DFT results

With r2SCAN meta-GGA, we obtain for the (100) surface of Ni5Mo (Cmmm) (film thickness 7.1 Å) an electron work function of 4.77 eV.